With MACE-MPA-0 (machine-learned potential), we obtain for ScLaSi2O7 [C2, No. 5] an incompressibility of 133 GPa.
Calculations on GaAl3N2P2 [Pm] with PBE yield an incompressibility of 120 GPa.
Calculations on TlInS2-III [P63/mmc] with PBEsol yield an incompressibility of 54 GPa.
Calculations on In3GaSe4 [P3m1, No. 156] with r2SCAN+D3(BJ) yield an incompressibility of 28 GPa.
Calculations on tetragonal La2CoO4 [I4/mmm, No. 139] with CHGNet 0.3.0 (machine-learned potential) yield an incompressibility of 107 GPa.
Calculations on Mg4SSe2Te [Amm2, No. 38] with LDA yield an incompressibility of 49 GPa.
With PET-MAD-S 1.6 (machine-learned potential), we obtain for La2Pd3IrSi4 [P4mm, No. 99] an incompressibility of 116 GPa.
With PET-MAD-S 1.6 (machine-learned potential), we obtain for YSc3AlN5 [R3m] an incompressibility of 193 GPa.
With PBEsol, we obtain for CaYPS [P4/mmm] (on the lattice of CaYAsS) an incompressibility of 64 GPa.
With MACE-MPA-0 (machine-learned potential), we obtain for BaMgOS [Cmcm] an incompressibility of 54 GPa.
With MACE-MPA-0 (machine-learned potential), we obtain for SrPd5 [P6/mmm, No. 191] an incompressibility of 95 GPa.
Calculations on Pt2Cu3Al5 [P4/mmm, No. 123] with r2SCAN yield an incompressibility of 156 GPa.
Calculations on Sc3LaO6 [R3, No. 146] with RPBE yield an incompressibility of 136 GPa.
Calculations on Mg4N [Pm-3m, No. 221] with PBEsol yield an incompressibility of 65 GPa.
With PBEsol, we obtain for Zn6SSe5 [P3m1, No. 156] an incompressibility of 67 GPa.
Calculations on V2STe2 [P3m1] with MACE-MPA-0 (machine-learned potential) yield an incompressibility of 52 GPa.